Simulation summary

We ran r2SCAN shifted to the HSE06 gap on trigonal SrYIO6 [P-31c, no. 163] and found that its long-wavelength refractive index is 1.77, its high-frequency dielectric constant ε_∞ is 3.15, its index of refraction at 589 nm is 1.80, its long-wavelength birefringence is 0.069, its Δn at 589 nm is 0.073 and its Abbe number V_d is 46.

We ran r2SCAN+rVV10 on rhombohedral GaTaCl6 [R-3, no. 148] and found that its energy above the convex hull is 66 meV per atom, its crystal binding energy relative to isolated atoms is 3.83 eV per atom, its ρ_calc is 3.64 g/cm3 and its formation energy per atom including spin-orbit coupling is -1.427 eV per atom.

We ran r2SCAN+rVV10 shifted to the HSE06 gap on Na2CaCdSb2 [Pmc21] and found that its calculated offset of the absorption onset above the band gap is 0.17 eV, its direct absorption edge (α = 10 μm⁻¹) is 2.06 eV, its direct absorption coefficient at 589 nm is 11 per μm and its ideal solar cell efficiency η (thickness L = 0.5 μm, direct absorption) is 25.8 %.

We ran r²SCAN on cubic HfNiRhGa [F-43m, no. 216] and found that its hafnium 5d occupation number per atom is 3.0, its occupied Hf 5d band centre relative to E_F is -3.24 eV, its nickel 3d occupation number per atom is 8.8, its occupied Ni 3d band centre relative to E_F is -2.33 eV, its rhodium 4d occupation number per atom is 8.3 and its occupied Rh 4d band centre relative to E_F is -3.19 eV.

We ran r²SCAN on cubic Rb4Cu3HgF12 [Im-3m, no. 229] and found that its total magnetic moment per atom is 0.15 μ_B/atom.

We ran r²SCAN on hexagonal LaPt2Ga [P63/mmc, no. 194] and found that its Bader volume averaged over La sites is 21.2 Å³, its Bader volume averaged over Pt sites is 23.5 Å³ and its Bader volume averaged over Ga sites is 14.8 Å³.

We ran r²SCAN on monoclinic AgIrS2 [P2/c, no. 13] and found that its effective mass of holes in a direction inclined at 18° to [10−1] is 0.25 m0, its effective mass of holes in a direction inclined at 11° to [101] is 0.86 m0 and its m_h* along b is 1.2 m0.

We ran r²SCAN on Ba2Pd3Cu [R-3m] and found that its barium 5p occupation number per atom is 5.9, its occupied Ba 5p band centre relative to E_F is -14.05 eV, its palladium 4d occupation number per atom is 9.6, its occupied Pd 4d band centre relative to E_F is -2.94 eV, its copper 3d occupation number per atom is 9.8 and its occupied Cu 3d band centre relative to E_F is -2.75 eV.